Computed values

Formula  Symmetry  Theory  D(E) averaged from about 0.2 eV below to about 0.2 eV above EF [states/eV per atom]
VNbCSn  No. 187  HSE06  0.433